| formula | space group | case | method | remark | result |
|---|---|---|---|---|---|
| a-HfO2 surface at a coverage of 6.7 OH/nm² | - | band of the rock of CH3 bonded to Si (the 3rd highest in wavenumber of 3 such; one mode per cell) at the reacting site after the step O-H* + SiMe3(NMe2) → O-SiMe3* + HNMe2, 1.2 nm² cell | rev-vdW-DF2 | such values missed their lab check in r2SCAN+rVV10; one small patch, and a learned potential made the glass; the product may have lower forms | harmonic wavenumber 651 cm-1 |
| alpha-quartz SiO2 | P3221, no. 154 | carbon replacing silicon neighboring zirconium replacing silicon, charge -1, spin 1/2, about C1 symmetry, nucleus: O with 1 C at 1.37 Å and 1 Si at 1.62 Å, 1.37 Å from the atom with the most spin | DD-PBE0 on HSE06 geometries | a lower, rearranged state exists | isotropic ¹⁷O hyperfine coupling a -5.83 MHz; axial ¹⁷O hyperfine coupling b (A∥ = a + 2b) -15.3 MHz; quadrupole coupling eQVzz/h of ¹⁷O -8.68 MHz; net spin on the atom (in its Voronoi cell) 0.075 electrons |
| TiSi2O6 in the amorphous state | - | reaction Si-O + NH3 → Si-NH2 + H-O of one molecule with one Si-O bond, at one 1.63 Å bond picked as typical, with the attacked Si bonded to 4 O, and the leaving O to 2 Si at an angle of 126° to the bond, at the transition state | r2SCAN+rVV10 | a learned potential made the glass; other bonds change too | imaginary wavenumber with the rest of the glass held still 605 cm-1; distance from the attacked Si to the leaving O 2.05 Å; distance from the attacked Si to the molecule's N 1.84 Å; distance from the molecule's N to the transferred H 1.33 Å; distance from the leaving O to the transferred H 1.14 Å |
| unsupported 6-cation-layer ZrO2 (101) slab cleaved from the tetragonal P42/nmc phase | - | indexed on a 3.6 × 3.6 × 5.2 Å cell, bare, doped with 1 Ca for Zr and 1 O vacancy per 45 Å² cell, dopants in the middle layers | one-shot HSE06 on r2SCAN+rVV10 orbitals and geometries | not checked against measurements; the doped film is only metastable; includes a rearrangement of a face | solution energy (taking up rock-salt CaO and giving off monoclinic ZrO2) -0.043 eV per Ca |
| Bi_3 cluster on the clean InP(110) surface | - | lowest form found, unreacted with the surface | r2SCAN+rVV10 | this method missed its lab check | binding energy per atom against isolated adatoms (positive if bound) 0.48 eV; energy to detach one atom as an isolated adatom 0.91 eV; binding energy per atom against free atoms (positive if bound) 2.34 eV |
| amorphous Ga-Zn oxide (Ga:Zn = 1:5) | - | O atom (bonded to 1 Ga and 3 Zn; 2.99 Å from the defect) at interstitial H (charge -1; as a hydroxyl; nearest metals Zn at 2.4 Å, Zn at 2.6 Å, Zn at 2.7 Å, Zn at 2.7 Å and Zn at 2.7 Å) | HSE06 on r2SCAN geometries | such values missed their lab check; a learned potential made the glass; metals trap two of the electrons, and in HSE06 such forms are almost never as stable as charge +1; includes a lasting rearrangement of the glass | quadrupole coupling C_Q of ¹⁷O -3.63 MHz |
| N2H4* → 2 NH2* on CH2CHCH2-precovered Mo(321) (2.7 CH2CHCH2/nm²) | - | 1.11 nm² cell | rev-vdW-DF2 | this method missed its lab check on clean surfaces' barriers | reverse activation barrier from the separately adsorbed products 3.42 eV; energy of the transition state less that on the clean surface, both relative to the gas 0.47 eV |
| stibnite Sb2S3 | Pnma | interstitial F | DD-RSH-CAM | a lower state may be missing; a further charge may be stable; this method missed its lab check | lowest stable charge -1 e |